adsorbed Ir monomer on compressively strained Ru(0001) (1.5%, biaxial)
functional: DFT (PBEsol)
remark: not checked against measurements
hopping diffusion barrier in the easiest direction: 0.470 eV

a-SiO2 (4.1 Si-CH3/nm²), Al atom (bonded to 3 Cl, and to O of the surface) of intact adsorbed AlCl3, coverage 0.69 × 10¹⁴ cm⁻²
functional: HSE06 ΔSCF on r²SCAN+rVV10 geometries
remark: not checked against measurements; one small patch, and a learned potential made the glass
core-level Al 2p3/2 binding-energy shift (relative to Al bonded to 3 Cl in gaseous AlCl3): -2.56 eV

amorphous-phase InGaZnO4, O atom (bonded to 1 In, 1 Ga and 1 Zn; 2.85 Å from the defect) at an O vacancy holding one H (charge +1; as H on metal; the missing O was bonded to 1 In, 1 Ga and 1 Zn; nearest metals Zn at 1.9 Å, Ga at 2.0 Å, In at 2.2 Å, Ga at 2.6 Å and Ga at 2.9 Å)
functional: r2SCAN meta-GGA
remark: not checked against measurements; a learned potential made the glass; without the cell's charged background, about 0.2 eV higher per unit of positive charge; with the core hole its sign may differ
initial-state O 1s binding-energy shift (relative to its element's mean in the defect-free film): -0.04 eV
initial-state O 1s binding-energy shift (relative to the same atom without the defect): 0.05 eV

diamond cubic Si, Ge_{Si}–N_{i} complex, charge 0, spin 1/2, about Cs symmetry, nucleus: Si with 4 Si at 2.37 to 2.46 Å, 3.31 Å from the atom with the most spin
functional: DD-PBE0 on HSE06 geometries
remark: the isotropic part lacks core polarization
isotropic ²⁹Si hyperfine coupling a: -83.0 MHz
axial ²⁹Si hyperfine coupling b (A∥ = a + 2b): 2.92 MHz

monoclinic HfO2 (P21/c), F_{i}–H_{i} complex, charge 0, C1 symmetry, atom: the defect's H, with 1 O and 1 Hf as neighbours
functional: r2SCAN meta-GGA
on-site force constant (stiffest axis, with all other atoms held): 45.3 eV/Å²
on-site force constant (middle axis, with all other atoms held): 2.78 eV/Å²
on-site force constant (softest axis, with all other atoms held): 2.27 eV/Å²
harmonic zero-point energy with H less that with D: 91 meV

β-Si3N4(0001) with surface densities of 6.0 NH2/nm² and 6.0 NH/nm², etch step (*N)2(*NH)SiF + MeOH(g) → (*N)2SiF(OCH3)···*NH2 (MeOH adding across the Si-N back bond (to *NH)), surface unit cell of 1.50 nm²
functional: RPBE//r²SCAN+rVV10
remark: r2SCAN+rVV10 missed its lab check on barriers
activation barrier (from the adsorbed state): 2.24 eV
transition-state energy (relative to the separated reactants): 2.18 eV
reverse barrier: 0.70 eV

free-standing (101) slab of tetragonal (P42/nmc) HfO2 with 6 cation layers, Miller indices based on a 3.6 × 3.6 × 5.2 Å unit cell, unpassivated, 2 Lu_Hf + 1 V_O per 45 Å² cell, Lu in the surface cation layer
functional: r²SCAN+rVV10
remark: not checked against measurements; the doped film is only metastable
mean effective coordination number of Lu: 6.1
mean bond length of Lu: 2.279 Å
mean Bader charge of Lu: 2.16 e
shortest distance from Lu to Lu: 3.43 Å
shortest distance from Lu to O vacancy: 4.07 Å
mean change in the bond vectors far from the dopants: 0.02 Å

amorphous Al2O3 with 7.2 OH/nm², bis(cyclopentadienyl)dihydridomolybdenum adsorbed on a full inhibitor layer of bis(dimethylamino)dimethylsilane (bound by SiMe2(NMe2)2 + H* → SiC4H12N* + C2H7N; 1.8 per nm²), less one molecule per cell,, in-plane cell area 1.11 nm², pressure of the gas 10 Pa
functional: transition-state theory on r²SCAN+rVV10
remark: not checked against measurements; one patch of a glass that a learned potential made; the slab has a lower form; with estimated vibrations
log10 of the equilibrium fractional coverage by the intact molecule, ignoring reactions (250 °C): -3.2